Simulation summary

Calculations on HfSnSe4 (space group P-4m2) (at 1 GPa) with GGA-PBE yield an electronic DOS in a window of about ±0.2 eV centered on the Fermi energy of 0.208 states/eV per atom.
With rSCAN, we obtain for MnRhNiSn (space group F-43m) (+3% biaxial strain in the (111) plane) an electronic DOS in a window of about ±0.2 eV centered on the Fermi energy of 0.713 states/eV per atom, an average vF of 4.193 10⁵ m/s, a spin polarization P close to the Fermi level of -45.23 % and a largest on-site spin moment of 3.970 Bohr magnetons.
With DFT-LDA, we obtain for FeB-type HfSi (shear strain of +1.5% between the [010] and [100] directions) an electronic DOS in a window of about ±0.2 eV centered on the Fermi energy of 0.221 states/eV per atom, a strain energy of 1.893 meV per atom and a shear stress σs of 2.476 GPa.
Calculations on HgPbO3 (space group Cmcm) with GGA-PBE (remark: doubtful) yield an electronic DOS in a window of about ±0.2 eV centered on the Fermi energy of 0.078 states/eV per atom.